MoPtW2 in #123
functional: PBEsol
bulk resistivity × MFP, basal plane: 5.675 10⁻¹⁶ Ω m²
out-of-plane (c-axis) ρλ product: 6.250 10⁻¹⁶ Ω m²
νH: 0.312
vL (polycrystal): 5.224 km s⁻¹
transverse sound velocity vt of the polycrystalline aggregate: 2.732 km s⁻¹
Debye temperature (elastic): 366.6 K